DD-PBE0 on HSE06 geometries gives a substitutional Ir impurity at the Zn site in ZnO (charge 0, spin 3/2, about C3v symmetry, nucleus: Ir with 4 O at 2.13 to 2.15 Å, part of the defect and with the most spin) (remark: transition-metal guests' couplings missed their lab check; the orbital term is left out, and may be large; the isotropic part lacks core polarization) an anisotropic ¹⁹³Ir hyperfine constant b (A∥ = a + 2b) of 0.92 MHz.
PBEsol on HSE06 geometries gives a substitutional Ir impurity at the Si site in β-Si3N4 (charge 0, spin 1/2, about Cs symmetry, nucleus: Ir with 5 N at 1.86 to 2.49 Å, part of the defect and with the most spin) (remark: transition-metal guests' couplings missed their lab check; the orbital term is left out, and may be large; the isotropic part lacks core polarization) an anisotropic ¹⁹³Ir hyperfine constant b (A∥ = a + 2b) of 18.8 MHz.